Q: What does DFT (r2SCAN) give for cubic CrRh3Se4 (P-43m)?
A: The maximum sphere-projected spin moment is 1.72 μ_B.

Q: What does r2SCAN+U give for beta-MnB4O7?
A: The maximum sphere-projected spin moment is 4.23 μ_B.

Task: estimate the DFT (r2SCAN) result for monoclinic TiSn2V2S6 (C2/m).
Answer: maximum sphere-projected spin moment 1.76 μ_B

Q: What does DFT (r2SCAN) give for La3Ga2Sn2 (Immm)?
A: The maximum sphere-projected spin moment is 0.18 μ_B.

Task: estimate the r2SCAN+rVV10 result for monoclinic Tl2PbPuS4 (P2/m).
Answer: maximum sphere-projected spin moment 4.12 μ_B

Task: estimate the DFT (r2SCAN) result for monoclinic TaFe6Al5 (P2/m).
Answer: maximum sphere-projected spin moment 2.05 μ_B and E(best non-AM order) − E(best AM order) -46 meV per magnetic atom

Q: What does DFT (r2SCAN) give for monoclinic Y5Fe2 (C2/c)?
A: The maximum sphere-projected spin moment is 2.46 μ_B and the E(best non-AM order) − E(best AM order) is -17 meV per magnetic atom.

Task: estimate the r2SCAN+U result for triclinic NaCaFe2Si4O12 (P1).
Answer: maximum sphere-projected spin moment 4.02 μ_B

Task: estimate the r2SCAN+U result for Zn2CrTa2O8 (P-1).
Answer: maximum sphere-projected spin moment 3.07 μ_B

Q: What does r2SCAN+U give for orthorhombic Cr2SnTeO8 (Cmmm)?
A: The maximum sphere-projected spin moment is 2.42 μ_B.

Task: estimate the r2SCAN+U result for CsVF3 (Pm-3m).
Answer: maximum sphere-projected spin moment 2.32 μ_B

Task: estimate the DFT (r2SCAN) result for tetragonal Nb2FeRu5B2 (P4/mbm).
Answer: maximum sphere-projected spin moment 3.22 μ_B, average spin splitting within 1 eV below the valence band maximum 0.018 eV, avg. spin splitting (CBM to CBM + 1 eV) 0.014 eV, maximal spin polarization P of the charge current 0.0 % and E(best non-AM order) − E(best AM order) 12 meV per magnetic atom